Q: What does r²SCAN give for an O vacancy near the interface of amorphous HfO2 on amorphous InGaZn4O7 (2.7 Å into the amorphous InGaZn4O7 from interface 1, total charge +2, reaction: H in the O vacancy + H on a nearby anion → the vacancy + H2) (remark: one path at one site in one model; only H's modes are counted; not checked against measurements)?
A: The forward-barrier shift from zero-point motion with hydrogen is -0.152 eV, the zero-point energy correction to the forward activation energy, with deuterium is -0.108 eV, the ΔZPE of the reverse barrier with hydrogen is -0.061 eV, the zero-point vibrational energy correction to the reverse activation barrier, deuterium isotope is -0.043 eV, the zero-point energy correction to the reaction energy, with hydrogen is -0.092 eV and the zero-point energy contribution to ΔE of reaction, with deuterium is -0.065 eV.

Q: What does B2GP-PLYP-D3(BJ)//ωB97X-D3(BJ) give for CoCl₂(OH) → CoCl₂ + OH (gas phase) (remark: not checked against measurements)?
A: The bond cleavage energy at 0 K is 1.75 eV.

Q: What does HSE06 + Boltzmann transport with a constant mean free path give for beta-PdZn (space group P4/mmm, tetragonal) (r2SCAN-relaxed structure) (remark: the same calculation in r2SCAN missed its lab check; the mean Hall coefficient's sign depends on the scattering that is assumed; so anisotropic that a polycrystal's value can lie far from the mean)?
A: The weak-field ordinary Hall coefficient at 295 K with the magnetic field along the a axis is -0.400 ×10⁻¹⁰ m³/C, the normal Hall coefficient at 295 K in a weak magnetic field parallel to c (negative for n-type conduction) is 1.01 ×10⁻¹⁰ m³/C and the direction-averaged initial slope dρ_H/dB of the ordinary Hall resistivity at 295 K (negative if electron-like) is 0.071 ×10⁻¹⁰ m³/C.

Q: What does r²SCAN give for an O atom (bonded to 3 Ga; 3.39 Å from the defect) at interstitial H (charge -1; as a hydroxyl; nearest metals Ga at 2.4 Å, Ga at 2.5 Å, Ga at 2.5 Å, Ga at 2.6 Å and Ga at 2.7 Å) in amorphous Ga2O3 (remark: such values missed their lab check; a learned potential made the glass; metals trap two of the electrons, and in HSE06 such forms are almost never as stable as charge +1; includes a lasting rearrangement of the glass)?
A: The ¹⁷O quadrupolar coupling constant C_Q is 4.73 MHz and the asymmetry parameter η of the electric field gradient tensor is 0.39.

Task: estimate the PBEsol ΔSCF on r2SCAN+rVV10 geometries result for a C atom (in C5H9N2, which has no bond to the surface; bonded to H, C and N; one of 2 alike) of reacted 1,3-dimethylimidazol-2-ylidene (turned into C5H9N2 (with H from the slab, with no bond to the surface)) on amorphous SiO₂ with a surface OH density of 4.1 nm⁻² (adsorption density 0.69 nm⁻²) (remark: not checked against measurements; one small patch, and a learned potential made the glass; the surface is metastable, as it has a lower form; other products may be lower).
Answer: core-level C 1s binding-energy shift (relative to C bonded to H, C and N in gaseous IMe) 1.14 eV

Q: What does r²SCAN give for the interstitial Frank partial in BAs (space group F4̄3m, cubic) (Burgers vector 1/3⟨111⟩, line along ⟨110⟩, fault plane (111), core structure: 5/7 ring, with every atom fourfold, dipole array with cores 17 Å apart) (remark: this method missed its lab check; the cell has little or no gap, so it may not be converged)?
A: The relative core energy ΔE_core (vs the r2SCAN ground-state core, mean of As and B cores) is 0.040 eV/Å.

Task: estimate the HSE06 ΔSCF on r2SCAN+rVV10 geometries result for a C atom (in C5HF6O2; bonded to H and 2 C) of reacted hexafluoroacetylacetone (enol) (split into C5HF6O2 (on Ga) and H (on O)) on amorphous InGaZnO₄ with a surface OH density of 6.9 nm⁻² (adsorption density 0.86 nm⁻²) (remark: its lab check passed, but had no case like this; one small patch, and a learned potential made the glass; the surface is metastable, as it has a lower form; other products may be lower; less sure, as electrons probably drifted into a level that the hole pulls down).
Answer: carbon 1s ionisation energy referred to the adsorbate-free surface's vacuum level after calibration against a single measured line 290.21 eV

Task: estimate the a collision-limit estimate on ωB97M(2)//PBE0-D3(BJ) result for the gas-phase reaction SnCp2 → SnCp + Cp (remark: not checked against measurements).
Answer: log10 of the upper-bound first-order rate constant (s⁻¹) in the high-pressure limit at 200 °C -10.8, log10 of the upper-bound first-order rate constant (s⁻¹) in the high-pressure limit at 300 °C -5.3 and log10 of the upper-bound first-order rate constant (s⁻¹) in the high-pressure limit at 400 °C -1.5